Simulation summary

BaSrCrAmO₆ (#15) / r²SCAN+U shifted to the HSE06 gap / refractive index at 589 nm for light polarized along b: 2.43 / refractive index at 589 nm nearly normal to the ab plane: 3.82 / refractive index at 589 nm in a direction 9° from the a axis: 3.92
C₁₉H₁₃ClN₂ (#2) / r²SCAN+rVV10 shifted to the HSE06 gap / refractive index at 589 nm in a direction 22° from the a axis: 1.58 / refractive index at 589 nm nearly normal to the ab plane: 2.09 / refractive index for 589 nm light polarised at an angle of 27° to the b-axis: 2.30
HgZnTe2 (I-42d) / r²SCAN+rVV10 shifted to the HSE06 gap / n_⊥c (λ = 589 nm): 3.53 / n (E ∥ c, λ = 589 nm): 3.45
Ba₅Sb₃O (#140) / r²SCAN+rVV10 shifted to the HSE06 gap / n_⊥c (λ = 589 nm): 3.75 / n (E ∥ c, λ = 589 nm): 3.56